crystal  case  functional  remark  thermodynamically stable charge state with EF at the valence band maximum of amorphous Al2O3 [e]  stable charge state with the Fermi level at the conduction band minimum of a-Al2O3 [e]
vacant O site near the boundary between non-crystalline Al2O3 and non-crystalline SiO2  in the amorphous Al2O3, 2.6 Å away from interface 1  DFT-r2SCAN  one site in one model; shallow levels aren't counted; a nearby site is lower; a lower state of another sort isn't counted; a lower structure may be missing  2  0.00